DFT results

We ran r²SCAN on wurtzite GaN with Gd on 33.3% of the cation sites ((0001) film at -2% biaxial strain, one quasi-random Ga32Gd16N48 cell, lowest unconstrained path found for polarization reversal in 48 formula units) (remark: not checked against measurements) and found that its switching barrier is 41.1 meV per formula unit.

We ran r²SCAN on polar orthorhombic (Pca21) HfO2 with La on 6.25% of the cation sites and compensating vacancies on 1.56% of the O sites ((111) film at -1% biaxial strain, one quasi-random Hf30La2O63 cell, uniform polarization reversal with the polar and spacer layers swapping roles) (remark: not checked against measurements) and found that its switching barrier is 68.9 meV per formula unit, its energy of the reversed state relative to the start, with the dopants left in place is 30.8 meV per formula unit and its spontaneous polarization (half the charge switched along c) is 48.5 μC/cm².

We ran GGA-PBEsol on wurtzite AlN with 8.33% Ca and 8.33% Ti on the cation sublattice (biaxially strained (+2%) (0001) film, single Al$_{40}$Ca$_4$Ti$_4$N$_{48}$ SQS, coherent polarization reversal through the layered hexagonal phase) (remark: not checked against measurements) and found that its switching barrier is 192.8 meV per formula unit, its energy of the reversed state relative to the start, with the dopants left in place is 14.0 meV per formula unit and its spontaneous polarization (half the charge switched along c) is 114.9 μC/cm².

We ran r2SCAN+rVV10 on vacancy-compensated Gd-doped Pca2₁ HfO$_2$, Gd on 6.25% of cation sites and vacancies on 1.56% of O sites ((111)-oriented film at -2% epitaxial strain, biaxial, one Hf$_{30}$Gd$_2$O$_{63}$ special quasirandom structure, uniform switching through the Pbcm phase, oxygen ions passing through the cation planes) (remark: not checked against measurements) and found that its switching barrier is 145.9 meV per formula unit, its energy of the reversed state relative to the start, with the dopants left in place is 9.0 meV per formula unit, its spontaneous polarization (half the charge switched along c) is 65.5 μC/cm² and its spontaneous polarization (normal to the film) is 39.0 μC/cm².